Calculated properties

Crystal, Case, Functional, Remark, Result
bare TiN(100), "reaction Mo(CO)6 → Mo(CO)5* + CO* at a full inhibitor layer of aniline (bound by aniline → C6H6N* + ½ H2; 4.5 per nm²), less one molecule per cell,, 1.78 nm² cell", r2SCAN+rVV10, not checked against measurements, "final-state energy with products adsorbed, relative to reactants at infinite separation 0.26 eV"
pristine Cu(110), "reaction MoO2Cl2 → MoO2Cl* + Cl* at a full inhibitor layer of (dimethylamino)trimethylsilane (bound by SiMe3(NMe2) → SiC5H14N* + ½ H2; 1.9 per nm²), simulation cell cross-section 1.08 nm²", rev-vdW-DF2//r2SCAN+rVV10, not checked against measurements, "final-state energy with products adsorbed, relative to reactants at infinite separation -1.44 eV"
pristine Ru(0001), "reaction Ru(tmm)(CO)3 → Ru(tmm)(CO)2* + CO* (Ru(tmm)(CO)3 = tricarbonyl(trimethylenemethane)ruthenium) at a full inhibitor layer of 1-octanethiol (bound by OctSH → C8H17S* + ½ H2; 5.7 per nm²), less one molecule per cell,, simulation cell cross-section 1.57 nm²", r2SCAN+rVV10, "not checked against measurements; the inhibitors move aside, over an unknown barrier; the reference layer relaxed to a lower form", "final-state energy with products adsorbed, relative to reactants at infinite separation -1.39 eV"
"amorphous Si3N4, surface groups: 4.3 NH2/nm² + 4.3 NH/nm²", "reaction N-H* + Ir(acac)3 → N-Ir(acac)2* + Hacac (Ir(acac)3 = tris(acetylacetonato)iridium), simulation cell cross-section 2.33 nm²", HSE06-D3(BJ)//r2SCAN+rVV10, not checked against measurements; its edge-sharing tetrahedra may be unusually reactive; one patch of a glass that a learned potential made; the slab has a lower form, "final-state energy with products adsorbed, relative to reactants at infinite separation -0.38 eV; reaction energy including product desorption, relative to the separated reactants 0.95 eV; ΔE_des (gaseous product) 1.34 eV"
pristine Mo(110), "reaction MoCl5 → MoCl4* + Cl* at a full inhibitor layer of (dimethylamino)dimethyl(octyl)silane (bound by SiMe2(nOct)(NMe2) → SiC12H28N* + ½ H2; 2.6 per nm²), simulation cell cross-section 1.54 nm²", optB88-vdW//r2SCAN+rVV10, "not checked against measurements; a product has no bond to the surface, and might desorb", "final-state energy with products adsorbed, relative to reactants at infinite separation -2.64 eV"
amorphous SiO2 with 4.1 OH per nm², "reaction [C2H3O2]* + RuCpEt(CO)2 → [C2H3O2]Ru(C5H5)Et(CO)* + CO (RuCpEt(CO)2 = dicarbonyl(cyclopentadienyl)(ethyl)ruthenium) at a full inhibitor layer of acetic acid (bound by AcOH + OH* → C2H3O2* + H2O; 3.4 per nm²), less one molecule per cell,, 1.45 nm² cell", rev-vdW-DF2//r2SCAN+rVV10, not checked against measurements; one patch of a glass that a learned potential made; the slab has a lower form, "final-state energy with products adsorbed, relative to reactants at infinite separation 1.18 eV; reaction energy including product desorption, relative to the separated reactants 1.37 eV"
non-crystalline HfO2 with an areal fluorine density of 6.7 atoms nm⁻², "reaction F* + MoOCl4 → Cl* + MoOFCl3, simulation cell cross-section 1.19 nm²", rev-vdW-DF2//r2SCAN+rVV10, not checked against measurements; one patch of a glass that a learned potential made; the slab has a lower form, "final-state energy with products adsorbed, relative to reactants at infinite separation -1.04 eV; reaction energy including product desorption, relative to the separated reactants 0.17 eV; ΔE_des (gaseous product) 1.21 eV"
pristine W(110), "reaction [C4H9O3P]H* + MoF6 → [C4H9O3P]MoF5* + HF at a full inhibitor layer of butylphosphonic acid (bound by BuPO3H2 → PC4H10O3* + ½ H2; 5.4 per nm²), less one molecule per cell,, simulation cell cross-section 1.48 nm²", rev-vdW-DF2//r2SCAN+rVV10, not checked against measurements; the reference layer relaxed to a lower form, "reaction energy including product desorption, relative to the separated reactants -2.14 eV"
"amorphous MoO3 with 4.1 OH per nm² (a model of molybdenum's native oxide), carrying the product of O-H* + Mo(NMe2)4 → O-Mo(NMe2)3* + HNMe2", "reaction Mo(NMe2)3* + H2 → MoH(NMe2)2* + HNMe2, simulation cell cross-section 1.46 nm²", optB88-vdW//r2SCAN+rVV10, not checked against measurements; its electronic state is in doubt; one patch of a glass that a learned potential made; the precursor's own reaction is doubtful, "final-state energy with products adsorbed, relative to reactants at infinite separation -0.09 eV"
hydroxyl-covered wurtzite ZnO(0001) (bridging OH coverage 5.6 nm⁻²), "reaction [C6H6N]* + Hf(NMe2)4 → NMe2* + [C6H6N]Hf(NMe2)3 (Hf(NMe2)4 = tetrakis(dimethylamido)hafnium) at a full inhibitor layer of aniline (bound by aniline + OH* → C6H6N* + H2O; 4.9 per nm²), less one molecule per cell,, simulation cell cross-section 1.44 nm²", rev-vdW-DF2//r2SCAN+rVV10, "not checked against measurements; a surface atom is drawn up, over an unknown barrier; in the adsorbed product the ligand only bridges to the surface; other bonds change too; the polar slab has an unscreened field", "final-state energy with products adsorbed, relative to reactants at infinite separation 1.49 eV"
"disordered RuO2 layer on Ru(0001), with 3.8 OH per nm² (a model of ruthenium's native oxide)", "reaction O-H* + hexyne → O-(hexyne·H)* (hexyne = 3-hexyne), 1.57 nm² cell", optB88-vdW//r2SCAN+rVV10, not checked against measurements; a structure isn't fully relaxed; its electronic state is in doubt; one patch of a glass that a learned potential made; other bonds change too, "final-state energy with products adsorbed, relative to reactants at infinite separation -1.63 eV"
"Si0.5Ge0.5(100) surface in which each Si–Ge dimer has OH on Si and H on Ge, with the OH alternating between the two sides of the row", "reaction O-[C3H9Si]* + MoO2Cl2 → O-MoOCl2(O[C3H9Si])* at a full inhibitor layer of (dimethylamino)trimethylsilane (bound by SiMe3(NMe2) + H* → SiC3H9* + C2H7N; 3.3 per nm²), simulation cell cross-section 1.22 nm²", HSE06-D3(BJ)//r2SCAN+rVV10, not checked against measurements; one random arrangement of the alloy, "final-state energy with products adsorbed, relative to reactants at infinite separation 0.73 eV"
"Cp2MoH2-exposed amorphous Ta2O5 (4.7 OH·nm⁻²) carrying O-MoH(C5H5)2* from reaction with O-H*, with H2 released", "reaction MoH(C5H5)2* + H2 → MoH2(C5H5)2* + H* (with that H on an atom that held the fragment, and then MoC10H12 leaves to the gas), simulation cell cross-section 1.27 nm²", r2SCAN+rVV10, not checked against measurements; one patch of a glass that a learned potential made; the precursor's own reaction is doubtful; the slab has a lower form, "final-state energy with products adsorbed, relative to reactants at infinite separation -0.22 eV; reaction energy including product desorption, relative to the separated reactants 1.13 eV; ΔE_des (gaseous product) 1.35 eV"
"wurtzite-structure (B4) CoO(0001) with 5.7 bridging OH per nm², standing in for the native oxide of cobalt", "reaction [C4H9O3P]H* + Hf(NMe2)4 → [C4H9O3P]Hf(NMe2)3* + HNMe2 (Hf(NMe2)4 = tetrakis(dimethylamido)hafnium) at a full inhibitor layer of butylphosphonic acid (bound by BuPO3H2 → PC4H10O3* + H*; 2.8 per nm²), simulation cell cross-section 1.40 nm²", HSE06-D3(BJ)//r2SCAN+rVV10, "not checked against measurements; a chelated product may be lower; a surface atom is drawn up, over an unknown barrier", "final-state energy with products adsorbed, relative to reactants at infinite separation -2.20 eV; reaction energy including product desorption, relative to the separated reactants -1.51 eV"
pristine Co(0001), "reaction C2H5O* → C2H5* + O* at a full inhibitor layer of ethanol (bound by EtOH → C2H5O* + ½ H2; 5.4 per nm²), simulation cell cross-section 1.47 nm²", rev-vdW-DF2//r2SCAN+rVV10, r2SCAN+rVV10 missed its lab check on layers' densities and losses; the products may lie far above their lowest places, reaction energy excluding product desorption 0.36 eV
"hydroxylated monoclinic ZrO2(-111), with 4.5 bridging OH per nm², carrying the product of O-H* + Mo(MeCp)(CO)2(NO) → O-Mo(CO)2(NO)* + MeCpH", "reaction Mo(CO)2(NO)* + H2 → Mo(CO)(NO)(H2)* + CO (with further changes of bonds, with the co-reactant's H-H bond parted), 1.33 nm² cell", ωB97M-V//r2SCAN+rVV10, not checked against measurements; other bonds change too; the reference surface relaxed to a lower form, "reaction energy including product desorption, relative to the separated reactants 0.78 eV; ΔE_des (gaseous product) 0.20 eV"